Computed values

| Formula | Case | Theory | sum of Al atomic spin populations [electrons] | sum of O atomic spin populations [electrons] | sum of Sc atomic spin populations [electrons] |
|---|---|---|---|---|---|
| sapphire (alumina) | Sc atom occupying an Al lattice site, charge -1, spin 1/2, about C1 symmetry | DD-PBE0 on HSE06 geometries | 0.04 | 0.21 | 0.74 |